First-principles data

DFT-HSE06 predicts that MgCoF₄ [#65] has a maximum local spin moment of 2.782 μ_B.